Computed values

Calculations on a Zn atom (bonded to 2 C, and to 2 O of the surface) of intact adsorbed ZnEt2 on clean monoclinic HfO2(001) surface (at a coverage of 0.95/nm²) with r2SCAN ΔSCF on r2SCAN+rVV10 geometries (remark: not checked against measurements; the surface is metastable, as it has a lower form) yield a chemical shift of the Zn 2p3/2 binding energy relative to Zn bonded to 2 C in gaseous ZnEt2 of -1.57 eV, an initial-state part of the Zn 2p3/2 shift (relative to Zn bonded to 2 C in gaseous ZnEt2) of -0.23 eV and a final-state (screening) part of the Zn 2p3/2 shift (relative to Zn bonded to 2 C in gaseous ZnEt2) of -1.34 eV.

Calculations on a surface Zn atom (bonded to 4 O, and to I of the adsorbate; 1.1 Å below the adsorbate-free surface's top heavy atom) beside the adsorbed product of the step O-H* + SnI4 → O-SnI3* + HI on (0001) face of wurtzite-structure ZnO after hydroxylation, carrying 5.6 OH bridges per nm² (at a coverage of 0.92/nm²) with r2SCAN ΔSCF on r2SCAN+rVV10 geometries (remark: its lab check passed, but had no case like this; the slab has an unscreened polarization field; the slab's own field lowers the top's lines by roughly 0.2 eV against the substrate's; the product may have lower forms) yield a Zn 2p3/2 core-level shift with respect to the substrate line of 0.41 eV and an initial-state Zn 2p3/2 chemical shift referenced to the substrate signal of 0.36 eV.